{"formula": "V3Co", "sg": "No. 223", "case": "Nb_Co defect, sublattice concentration 1/8", "xc": "vdW-DF3-opt2", "density of electronic states g(E) within roughly 0.4 eV on either side of the Fermi level [states/eV per atom]": 1.062}
{"formula": "HfZrS3Te", "sg": "P2/m", "case": "Nb substituting for Hf (4-fold site), 1 in 4", "xc": "N12", "remark": "doubtful: it includes the strain energy of another functional's geometry", "substitution energy [eV]": 1.55}